Computed values

At the PBEsol level, NbMoAs2S4 (P21/c) shows a bulk modulus of 46 GPa. According to r2SCAN, MgTi₄Ni₅Pd₁₀ (#83) has a bulk modulus of 188 GPa.